DFT results

formula, symmetry, system, method, remark, result
GaAl3P4, P-43m, "Er on Al's site, an ordered alloy, with the pure elements as reservoirs", HSE06, the guest's 4f shell is frozen; not checked against measurements, formation energy (EF = Eg/2) 0.11 eV; q minimizing the formation energy E_f(q) at EF = Eg/2 above the VBM 0.00 e; defect formation energy of the 0 charge state for EF at the valence band edge 0.11 eV
an isolated pair of neutral Na and Sc atoms, -, "lowest electronic state found, relative to the separate atoms", scalar-relativistic PBE0, not checked against measurements, interaction energy ΔE_int at 0.4 Å 1056.3 eV; interaction energy ΔE_int at 0.45 Å 764.7 eV; interaction energy ΔE_int at 0.5 Å 556.9 eV; interaction energy ΔE_int at 0.6 Å 313.1 eV; interaction energy ΔE_int at 0.7 Å 190.8 eV; interaction energy ΔE_int at 0.8 Å 125.1 eV
the reaction Ir(C2H4)2(Cp)* → Ir(C2H4)2* + (Cp)* on Al/Ir-terminated IrAl(110), -, -, rev-vdW-DF2, this method puts whole depositions too far uphill, "reaction energy relative to isolated adsorbed species, without coadsorbate interactions -1.97 eV"
"the aqueous conversion of [In(C7H6N2)(OH)(H2O)4]²⁺ (octahedral, singlet, ligand bound by 1 ring N, protonated at ring N) to [In(C7H6N2)(OH)(H2O)3]²⁺ (trigonal bipyramidal, singlet, ligand bound by 1 ring N, protonated at ring N)", -, "balanced by liquid water; ligand, in any protonation state: benzimidazole", r2SCAN-D4/SMD//B3LYP-D4 with no outer waters, not checked against measurements, standard-state Gibbs free energy change (25 °C) 22.7 kJ mol⁻¹
gas-phase reaction Zr(NMe2)4(OH2) → Zr(NMe2)4 + H2O, -, -, ωB97M-V//PBE0-D3(BJ), not checked against measurements, bond dissociation enthalpy at 298 K 31.9 kJ mol⁻¹; Gibbs free energy of reaction at 298 K and 1 bar -10 kJ mol⁻¹; Gibbs free energy of reaction at 500 K and 1 bar -38 kJ mol⁻¹; Gibbs free energy of reaction at 700 K and 1 bar -65 kJ mol⁻¹
amorphous In-Ga-Zn oxide (In:Ga:Zn = 2:1:2), -, "O atom (bonded to 2 In and 1 Ga; to 2 In, 1 Ga and 1 Zn without the defect; 2.76 Å from the defect) at an O vacancy (charge 0; the missing O was bonded to 3 In and 1 Ga; nearest metals Ga at 1.8 Å, In at 2.0 Å, In at 2.4 Å, In at 2.5 Å and Ga at 3.5 Å)", LAK on r2SCAN geometries, such values missed their lab check; a learned potential made the glass, ¹⁷O QCC (C_Q) 3.29 MHz
wurtzite AlN with B on 8.33% of the cation sites, -, "(0001) film at 0% biaxial strain, one quasi-random Al44B4N48 cell", r2SCAN+rVV10, this method missed its lab check, electromechanical coupling factor kt² 5.4 %
the gas-phase dissociation SiMe3(nBu) → SiMe3 + nBu, -, -, PBE0-D3(BJ)//ωB97X-D3(BJ), not checked against measurements, ΔE_diss(0 K) 3.63 eV
metathesis reaction SiCl4 + SiH3N(CH3)2 → SiCl3N(CH3)2 + SiH3Cl in the gas phase, -, -, CCSD(T)//ωB97X-D3(BJ), "not checked against measurements; part of the path wasn't followed, so the barrier may be higher", enthalpy barrier at 298 K with respect to the free reactants on the singlet potential energy surface 71.6 kJ mol⁻¹
low-cristobalite SiO2 (101) facet terminated by single silanols at 4.9/nm², -, "N atom (in C6H18HfN3; bonded to 2 H and Hf; accepting an H bond from O) of the adsorbed product of the step O-Hf(NEtMe)3* + NH3 → O-Hf(NH2)(NEtMe)2* + HNEtMe (earlier: Hf(NEtMe)4 binds at O-H and loses NEtMe as HNEtMe), at a coverage of 0.61/nm²", HSE06 ΔSCF on r2SCAN+rVV10 geometries, not checked against measurements; the product may have lower forms, "N 1s XPS peak shift in binding energy, referenced to N with 3 bonded H neighbours in NH3 vapour -2.05 eV"
tetragonal (P42/nmc) Hf0.5Zr0.5O2 with Cr on 6.25% of the cation sites and compensating vacancies on 1.56% of the O sites, -, "stress-free, one quasi-random Hf15Zr15Cr2O63 cell", r2SCAN+rVV10, "the tetragonal cell is distorted, and is tetragonal only on average", volume per cation site 33.38 Å^3; net spin magnetization per simulation cell (FM initial moments) 6 μ_B
Si-doped polar orthorhombic HfO2 (Pca2₁) with Si on 6.25% of cation sites, -, "(111) thin film, in-plane biaxial strain +1%, one Hf30Si2O64 quasirandom supercell, homogeneous ferroelectric switching along the Pbcm path in which O²⁻ penetrates the cation planes", r2SCAN+rVV10, not checked against measurements, "barrier height for polarization switching 206.4 meV per formula unit; energy difference between the reversed and initial states at fixed dopant positions 3.8 meV per formula unit; c-axis spontaneous polarization, half the polarization change on switching 83.4 μC cm⁻²; out-of-plane spontaneous polarization 48.3 μC cm⁻²"